First-principles data

When a surface W atom (bonded to 10 W, and to Cl of the adsorbate; level with the adsorbate-free surface's top heavy atom; one of 5 alike) beside the adsorbed product of the step MoO2Cl* → MoO2* + Cl* (earlier: MoO2Cl2 dissociates at its bond to Cl) on adsorbate-free W(110) (adsorption density 0.88 nm⁻²) is calculated with r2SCAN ΔSCF on r2SCAN+rVV10 geometries (remark: its lab check passed, but had no case like this; the product may have lower forms), the Fermi-referenced W 4f7/2 XPS binding energy calibrated to a single measured peak is 31.16 eV, the W 4f7/2 BE shift from the substrate signal is -0.24 eV, the initial-state contribution to the W 4f7/2 core-level shift relative to the substrate peak is 0.00 eV and the final-state term of ΔE_B(W 4f7/2) relative to the substrate peak is -0.24 eV.

We ran CCSD(T)//ωB97X-D3(BJ) on the unimolecular decomposition of AsH(CF3)(g) to As(CF3)(g) and H(g) (remark: not checked against measurements) and found that its BDE at 0 K is 2.91 eV.

We ran transition-state theory with Eckart tunneling on ωB97M-V//ωB97X-D3(BJ) (ωB97X-V for some structures) on gas-phase silyl group transfer between WCl5 and SiHCl3 producing W(SiCl3)Cl4 and HCl (remark: not checked against measurements; strong spin-orbit coupling is left out) and found that its log10(k_∞/k_coll) at 100 °C is -24.0, its log10(k_∞/k_coll) at 200 °C is -20.0, its log10(k_∞/k_coll) at 300 °C is -17.4 and its log10(k_∞/k_coll) at 400 °C is -15.5.

We ran r2SCAN on HSE06 geometries on a substitutional As impurity at the O site in β-Ga2O3 (charge +2, spin 1/2, on the O site with 3 Ga at a mean 1.91 Å, about C1 symmetry, nucleus: Ga with 4 O at 1.82 to 1.89 Å, 3.06 Å from the atom with the most spin) (remark: this charge is never the stable one; the isotropic part lacks core polarization; in a test radical the isotropic part was over 25% off the all-electron value) and found that its A_iso(⁶⁹Ga) is -24.8 MHz and its anisotropic part (A∥ − a_iso)/2 of the ⁶⁹Ga hyperfine interaction is 0.72 MHz.

We ran r2SCAN on an O atom (bonded to 3 Ga; 2.93 Å from the defect) at an O vacancy (charge +2; the missing O was bonded to 3 Ga; nearest metals Ga at 2.3 Å, Ga at 2.3 Å, Ga at 2.6 Å, Ga at 2.8 Å and Ga at 3.5 Å) in amorphous gallium zinc oxide with an atomic Ga:Zn ratio of 5:1 (remark: not checked against measurements; a learned potential made the glass; without the cell's charged background, about 0.2 eV higher per unit of positive charge; with the core hole its sign may differ) and found that its initial-state O 1s core-level shift (CLS) from the mean O binding energy in the defect-free film is -0.20 eV and its defect-induced initial-state shift in the O 1s binding energy of the same atom is -0.17 eV.

When the dissociation of SiHN(C(CH3)(NCH(CH3)2))(CH(CH3)2)* into iPr-amd* and SiH* on Ni-terminated δ-Ni2Si(100) (b < a < c setting) (iPr-amd: N,N'-diisopropylacetamidinate) is calculated with rev-vdW-DF2 (remark: this method missed its lab check), the energy barrier for the surface reaction from the adsorbed initial state is 0.88 eV.

We ran r2SCAN+rVV10//rev-vdW-DF2 on Al(C2H5)3 adsorbed on an aluminum-terminated Al3Ti(110) slab precovered with 6.4 iodine atoms per nm² (surface cell area 1.4 nm²) (remark: the same calculation in rev-vdW-DF2 missed its lab check on clean surfaces) and found that its adsorption energy, with more negative values meaning stronger binding is -0.81 eV.

We ran PBE0-D3(BJ)/SMD//B3LYP-D4 with no outer waters on the aqueous conversion of [Fe(C3H7NO2)(OH)(H2O)4]²⁺ (octahedral, sextet, ligand bound by 1 carboxyl O, protonated at amine N) to [Fe(C3H6NO2)(H2O)4]²⁺ (octahedral, sextet, ligand bound by 1 amine N and 1 carboxyl O) (balanced by liquid water; ligand, in any protonation state: L-alaninate) (remark: not checked against measurements) and found that its standard-state Gibbs free energy change (25 °C) is 7.9 kJ/mol.